Simulation summary

HSE06 hybrid DFT run on Ba3Rh in #63, (100) face, film 10.6 angstroms in thickness finished: electronic density of states near the Fermi level (within about 0.2 eV) = 0.752 states/eV per atom
DFT-LDA run on ScCoGe in #189 finished: electronic density of states near the Fermi level (within about 0.2 eV) = 0.573 states/eV per atom
rev-vdW-DF2 run on CaMgIn in P4/nmm, (100) surface, 17.8 Å film (remark: doubtful) finished: electronic density of states near the Fermi level (within about 0.2 eV) = 0.545 states/eV per atom
DFT (PBEsol) run on Sc4Ga2O in #139 finished: electronic density of states near the Fermi level (within about 0.2 eV) = 0.557 states/eV per atom, arithmetic mean of the Voigt and Reuss shear moduli = 51.60 GPa, aggregate Young's modulus Y (VRH) = 130.8 GPa, elastic stiffness constant C11 = 203.0 GPa, elastic stiffness constant C12 = 52.04 GPa, elastic stiffness constant C13 = 45.23 GPa
r2SCAN meta-GGA run on ScPt2Zn in #119 finished: electronic density of states near the Fermi level (within about 0.2 eV) = 0.321 states/eV per atom, Fermi-surface average of v_F = 6.109 10⁵ m/s
v2-sregTM run on ZrTiPt2Si2 in #26, (010) face, film 14.9 angstroms in thickness finished: electronic density of states near the Fermi level (within about 0.2 eV) = 0.574 states/eV per atom
DFT (PBEsol) run on Zr8C3N2 in #12, (110) face, film 11.1 angstroms in thickness finished: electronic density of states near the Fermi level (within about 0.2 eV) = 0.691 states/eV per atom
DFT (PBEsol) run on Hf2Co3Ge, film with its surfaces parallel to the (10-10) planes, about 9 Å thick, orientation given in the ordered crystal's axes, with manganese in place of the outermost cobalt finished: electronic density of states near the Fermi level (within about 0.2 eV) = 0.902 states/eV per atom, spin polarization near E_F = -13.86 %, largest local spin magnetic moment μ_spin = 3.282 μB
rev-vdW-DF2 run on Zr4Ag in #139, (001) face, film 10.6 angstroms in thickness finished: electronic density of states near the Fermi level (within about 0.2 eV) = 1.129 states/eV per atom
DFT (PBEsol) run on YRh2Bi2 in #59, (010) face, film 7.1 angstroms in thickness finished: electronic density of states near the Fermi level (within about 0.2 eV) = 0.743 states/eV per atom
DFT (PBEsol) run on IrO3 (iridium trioxide) in #167, (11-20) face, film 9.6 angstroms in thickness finished: electronic density of states near the Fermi level (within about 0.2 eV) = 0.541 states/eV per atom
r2SCAN meta-GGA run on Y6Al2N in #225, (111) face, film 21.9 angstroms in thickness finished: electronic density of states near the Fermi level (within about 0.2 eV) = 0.870 states/eV per atom
DFT-LDA run on PuPt in #63, (001) face, film 4.2 angstroms in thickness finished: electronic density of states near the Fermi level (within about 0.2 eV) = 5.179 states/eV per atom, spin polarization near E_F = 90.01 %
HSE06 hybrid DFT run on Ag3Cu in #129, (001) face, film 15.3 angstroms in thickness finished: electronic density of states near the Fermi level (within about 0.2 eV) = 0.215 states/eV per atom
MGGAC run on BaScSi in #129, (100) face, film 11.9 angstroms in thickness finished: electronic density of states near the Fermi level (within about 0.2 eV) = 0.994 states/eV per atom
DFT (PBEsol) run on Y3ScAl4 in #123, (110) face, film 12.4 angstroms in thickness finished: electronic density of states near the Fermi level (within about 0.2 eV) = 0.555 states/eV per atom
WC run on IrSn2 in Fm-3m, (311) surface, 3.8 Å film finished: electronic density of states near the Fermi level (within about 0.2 eV) = 0.639 states/eV per atom
optB86b-vdW run on TiPdZnAl in #216 finished: electronic density of states near the Fermi level (within about 0.2 eV) = 0.530 states/eV per atom, Fermi-surface average of v_F = 3.871 10⁵ m/s
DFT (PBEsol) run on Ge3Si6C in #160 finished: electronic density of states near the Fermi level (within about 0.2 eV) = 0.095 states/eV per atom
rVV10 run on V5Pd in #12 finished: electronic density of states near the Fermi level (within about 0.2 eV) = 0.959 states/eV per atom
DFT (PBEsol) run on MgRh2In in Fm-3m, (110) surface, 6.6 Å film (remark: doubtful) finished: electronic density of states near the Fermi level (within about 0.2 eV) = 0.684 states/eV per atom
DFT (PBEsol) run on CoCuAl5 in #160, (11-20) face, film 7.0 angstroms in thickness finished: electronic density of states near the Fermi level (within about 0.2 eV) = 0.563 states/eV per atom, spin polarization near E_F = -17.45 %, largest local spin magnetic moment μ_spin = 1.178 μB
HSE06 hybrid DFT run on HfMoSi in P-62m, (10-10) surface, 6.1 Å film finished: electronic density of states near the Fermi level (within about 0.2 eV) = 0.579 states/eV per atom
WC run on ZrTiSi4 in #2, (010) face, film 5.0 angstroms in thickness finished: electronic density of states near the Fermi level (within about 0.2 eV) = 0.465 states/eV per atom